Within r2SCAN meta-GGA, GaGe$_{14}$Sb in F$\bar{4}$3m is found to have a formation energy of 0.02 eV per atom.
CoGaGeO$_{5}$ in P$\bar{1}$ was studied in r2SCAN+U, where its formation energy equals -1.76 eV per atom.